Calculated properties

1. WMo3Se8 (P-6m2), Ta at the Mo position (site 2 of 2), 1 out of 9: PBE+D3(BJ) substitution energy -0.3 eV
2. LiCuAg6O4 (C2), As at the O position, 1 out of 8: MACE-MPA-0+D3(BJ) (machine-learned potential) substitution energy 1.6 eV
3. HfPtS2Se2 (Pm), P at the Se position (next to 2 Hf and 1 Pt), 1 out of 8: PET-OMat-S+D3(BJ) (machine-learned potential) substitution energy 1.6 eV
4. spinel cadmium gallate (Fd-3m), Al at the Ga position, 1 out of 8: GGA-PBE substitution energy -2.8 eV
5. GaAlSb2 (R3m), Ge at the Ga position, 1 out of 7: GGA-PBE substitution energy 1.0 eV
6. CoNiCu2Al6 (P3m1), Au at the Cu position (next to 8 Al and 3 Co), 1 out of 6: PET-MAD-S 1.6 (machine-learned potential) substitution energy -0.1 eV
7. Ge2Si (P3m1), Sb substituting for Si (site 3 of 4), 1 in 12: PET-OMAD-S (machine-learned potential) substitution energy 0.7 eV
8. AlGaP2 (P-4m2), As at the P position, 1 out of 16: revPBE+D3(BJ) (remark: doubtful: it includes the strain energy of another functional's geometry) substitution energy 0.3 eV
9. yttrium monoselenide (YSe) (I4/mmm), P at the Se position, (001)-oriented, in-plane biaxial strain of -2.4%, 1 of 16 sites doped: r²SCAN (remark: doubtful: it includes the strain energy of another functional's geometry) substitution energy -0.4 eV
10. In5AlP2As4 (Pm), Te at the As position (site 2 of 4), 1 out of 8: LAK (remark: doubtful: it includes the strain energy of another functional's geometry) substitution energy 1.0 eV
11. Mg4ZnO5 (R-3m), Li at the Mg position (site 2 of 2), 1 out of 16: GGA-PBEsol substitution energy 3.4 eV
12. CuPt-ordered InAlP2, Pb at the In position, 1 out of 7: r²SCAN (remark: doubtful: it includes the strain energy of another functional's geometry) substitution energy 1.9 eV
13. LiLaTi2O6 (Pmm2), Nb at the Ti position, 1 out of 8: SevenNet-0 (machine-learned potential) substitution energy 1.6 eV
14. Cu2ScAlO4 (P-3m1), F substituting for O (next to 1 Cu), 1 in 16: GGA-PBE (remark: doubtful: it includes the strain energy of another functional's geometry) substitution energy 1.5 eV
15. YScInN3 (Imm2), Sn at the In position, 1 out of 9: PET-OMat-S (machine-learned potential) substitution energy 0.3 eV
16. GeSe, Pb substituting for Ge in a sheet, 1 in 16: r2SCAN+rVV10 (remark: doubtful: it includes the strain energy of another functional's geometry) substitution energy -0.8 eV
17. CuAlCr4S8 (I-4m2), Cd at the Cr position, 1 out of 8: r2SCAN+rVV10 (remark: doubtful: it includes the strain energy of another functional's geometry) substitution energy 2.3 eV
18. orthorhombic calcium bromide, I at the Br position, 1 out of 16: PBE+D4 substitution energy 0.5 eV
19. LaFeSi (P4/nmm), Co at the Fe position, 1 out of 8: GGA-PBEsol substitution energy -0.4 eV
20. TiSSe, Sb at the S position in a sheet, 1 out of 12: GGA-PBEsol substitution energy 2.5 eV
21. Hf2Au (I4/mmm), Zr at the Hf position, (001)-oriented, in-plane biaxial strain of -0.75%, 1 of 18 sites doped: AM05 (remark: doubtful: it includes the strain energy of another functional's geometry) substitution energy 0.0 eV
22. cadmium thioaluminate (CdAl2S4) (I41/amd), In at the Cd position, 1 out of 4: LAK (remark: doubtful: it includes the strain energy of another functional's geometry) substitution energy 1.6 eV
23. In3ScAl2N6 (P31m), Hg at the In position, 1 out of 9: r2SCAN+rVV10 substitution energy 3.8 eV
24. Mg2ScGa3O8 (Cm), Al at the Ga position (site 3 of 3), 1 out of 6: DFT-LDA (remark: doubtful: it includes the strain energy of another functional's geometry) substitution energy -3.1 eV